First-principles data

Q: What does PBEsol give for ScKSeS [#12] (remark: doubtful)?
A: The electron band mass is 0.63 mₑ.

Task: estimate the PBEsol result for Sn2Zn2P3Sb [#1] (remark: doubtful: the gap is so narrow that the bands may be inverted).
Answer: electron band mass 0.04 mₑ

Q: What does r2SCAN+D3(BJ) give for a sheet of FeC6Sn2N6 [P-3] (2 layers)?
A: The electron band mass is 1.81 mₑ.

Task: estimate the LDA result for MgZnIn2Si2N6 [P1].
Answer: electron band mass 0.27 mₑ

Q: What does BLYP+D3 give for LiN3 (lithium azide) [#12]?
A: The electron band mass is 1.41 mₑ.

Task: estimate the r2SCAN result for MnAg2SiS4 [#121] (remark: doubtful: two programs disagree under PBEsol).
Answer: electron band mass 0.79 mₑ

Task: estimate the r2SCAN result for Fr4K2I5Cl [P-3m1].
Answer: electron band mass 0.36 mₑ

Q: What does SCAN give for ordered PbS0.25Se0.75 [#12] (remark: doubtful)?
A: The electron band mass is 0.15 mₑ.

Q: What does LDA give for ordered GaP0.6As0.4 [#44]?
A: The electron band mass is 0.06 mₑ.

Task: estimate the TPSS result for CdAt2 [#164].
Answer: electron band mass 0.14 mₑ

Q: What does r2SCAN give for Ta3Sr3BaNaO12 [#166]?
A: The electron band mass is 0.81 mₑ.

Task: estimate the PBEsol result for SrCuBiSe3 (strontium copper bismuth selenide) [#11].
Answer: electron band mass 0.25 mₑ

Q: What does HSE06 give for InCuTeS [#1]?
A: The electron band mass is 0.10 mₑ.

Task: estimate the r2SCAN result for Mg6Ca3Sb2PAs3 [#157].
Answer: electron band mass 0.37 mₑ

Task: estimate the PBEsol result for Ag8SiGe3S12 [#1].
Answer: electron band mass 0.18 mₑ

Task: estimate the r2SCAN result for SrCaMgPBi [#36].
Answer: electron band mass 0.34 mₑ

Task: estimate the LDA result for LaAuO (lanthanum gold oxide) [#166].
Answer: electron band mass 0.70 mₑ

Task: estimate the BEEF-vdW result for CsTiTe2 (cesium titanium telluride) [#15] (remark: doubtful).
Answer: electron band mass 1.75 mₑ

Task: estimate the rVV10 result for Hf3S4Se2 [#157].
Answer: electron band mass 0.59 mₑ

Task: estimate the r2SCAN result for In6TeSe2S12 [#87].
Answer: electron band mass 0.30 mₑ

Q: What does r2SCAN give for Nb2O5 (niobium pentoxide) [#12] (remark: doubtful: a label or description may not fit the structure that was computed)?
A: The electron band mass is 0.76 mₑ.
As measured, Nb2O5 (α) has an electron mass of 4 m_e (oxygen-deficient, n-type, Seebeck effect).

Task: estimate the PBEsol+D3 result for GaCd2CuTe2S2 [#5].
Answer: electron band mass 0.08 mₑ

Task: estimate the r2SCAN result for AgBGeO4 [#82].
Answer: electron band mass 0.40 mₑ

Q: What does r2SCAN give for Ag4Al3InSe8 [C2]?
A: The electron band mass is 0.15 mₑ.